AgSe$_2$Y (space group P2$_1$2$_1$2$_1$), (001) surface plane, thickness t = 6.8 Å
functional: GGA-PBEsol
ionization potential: 5.96 eV

Ge$_6$TaZr$_2$ (space group C222), (001) surface plane, thickness t = 6.9 Å
functional: HSE
remark: doubtful: it includes the strain energy of another functional's geometry
surface energy: 1.70 J/m²

AsCu$_3$S$_4$ (space group P$\bar{4}$3m), As-site Au, substituted fraction x = 1/4
functional: WC
remark: doubtful: it includes the strain energy of another functional's geometry
substitution energy: 0.67 eV

Cu$_2$Ni$_4$Pd (space group Cm)
functional: EAM (force field)
volume: 11.8 Å³ per atom